First-principles data

Within r²SCAN, CuRbGeS3 [P4cc, tetragonal] (temperature: 300) is found to have a 4ph scattering rate Γ_4ph normalised by the total rate for heat-carrying modes at 300 K (BTE with r2SCAN force constants) of 15.8 % and a r2SCAN BTE mean free path Λ50 at 50% thermal conductivity accumulation at 300 K of 4.9 nm.

ordered Cs0.5K0.5AlO2 [Pbca, orthorhombic] (temperature: 300) was studied in r2SCAN+rVV10, where its 4ph scattering rate Γ_4ph normalised by the total rate for heat-carrying modes at 300 K (BTE with r2SCAN force constants) equals 15.9 % and its r2SCAN BTE mean free path Λ50 at 50% thermal conductivity accumulation at 300 K equals 1.8 nm.

Within r²SCAN, BaB6O4N4 [C2/c] (temperature: 300) is found to have a 4ph scattering rate Γ_4ph normalised by the total rate for heat-carrying modes at 300 K (BTE with r2SCAN force constants) of 23.4 % and a r2SCAN BTE mean free path Λ50 at 50% thermal conductivity accumulation at 300 K of 9.0 nm.

MgMnC2N4 [R-3m, rhombohedral] (temperature: 300) was studied in r²SCAN, where its 4ph scattering rate Γ_4ph normalised by the total rate for heat-carrying modes at 300 K (BTE with r2SCAN force constants) equals 28.0 % and its r2SCAN BTE mean free path Λ50 at 50% thermal conductivity accumulation at 300 K equals 17.0 nm.

Within r²SCAN, HgAsP [P41212] (temperature: 300) is found to have a 4ph scattering rate Γ_4ph normalised by the total rate for heat-carrying modes at 300 K (BTE with r2SCAN force constants) of 19.3 % and a r2SCAN BTE mean free path Λ50 at 50% thermal conductivity accumulation at 300 K of 58.2 nm.

Mg4VS5 [I4/m] (temperature: 300, grain: 20) was studied in r2SCAN+rVV10, where its 4ph scattering rate Γ_4ph normalised by the total rate for heat-carrying modes at 300 K (BTE with r2SCAN force constants) equals 12.0 % and its r2SCAN BTE mean free path Λ50 at 50% thermal conductivity accumulation at 300 K equals 54.9 nm.

Within r²SCAN, Ba4ZnGa12Ge4P6 [I-43m] (temperature: 300) is found to have a 4ph scattering rate Γ_4ph normalised by the total rate for heat-carrying modes at 300 K (BTE with r2SCAN force constants) of 6.2 %.

ordered Hg0.25Cd0.75Sb0.75As0.5P0.75 [P21, monoclinic] (temperature: 300) was studied in r²SCAN, where its 4ph scattering rate Γ_4ph normalised by the total rate for heat-carrying modes at 300 K (BTE with r2SCAN force constants) equals 16.6 % and its r2SCAN BTE mean free path Λ50 at 50% thermal conductivity accumulation at 300 K equals 116.0 nm.